Calculated properties

* zinc-blende GaAs [F4̄3m, No. 216], gallium-vacancy pair (Ga_As–V_As), charge 0, spin 1/2, about C1 symmetry, nucleus: As with 4 Ga at 2.45 to 2.50 Å, 4.12 Å from the atom with the most spin: DD-PBE0 on HSE06 geometries quadrupole coupling eQVzz/h of ⁷⁵As 19.4 MHz, net spin on the atom (in its Voronoi cell) 0.061 electrons